Calculated properties

α-cristobalite SiO2(101) with OSi(CH3)3 and OH surface densities of 2.4 and 2.4 nm⁻², respectively, band of the rock of CH3 bonded to Si (mixed with the Si-C stretch of CH3 bonded to Si; the 3rd highest in wavenumber of 3 such; one mode per cell) at the reacting site before the step O-H* + HfCl4 → O-HfCl3* + HCl, 1.6 nm² surface cell | r2SCAN+rVV10 (remark: one of several forms of this termination) | band composition (share of the assigned motion): 54 %